DFT results

cubic SiC (F-43m), magnesium replacing silicon at the carbon core of the Lomer edge dislocation, Burgers vector 1/2⟨110⟩, line along ⟨110⟩, glide plane (001), core structure: 5/7 ring, one defect per 12.3 Å of line
functional: r2SCAN
remark: this method missed its lab check in Si; the crystal between the cell's cores is strongly sheared
binding energy to the dislocation in charge state -1 (positive = attractive): 2.44 eV
binding energy to the dislocation in charge state -2 (positive = attractive): 2.58 eV